1. alpha-quartz silica, (O_{i} + O_{i}) complex, charge -1, spin 1/2, about C1 symmetry, nucleus: O with 1 O at 1.31 Å and 1 Si at 2.03 Å, part of the defect and with the most spin: r²SCAN on HSE06 geometries (remark: the sign means little, as η is near 1) ¹⁷O quadrupole coupling constant 13.6 MHz